Simulation summary

Cs2BaCo2O6 (space group C2/m) / r2SCAN+U shifted to the HSE06 gap / E_onset (direct absorption, α = 10/μm): 3.93 eV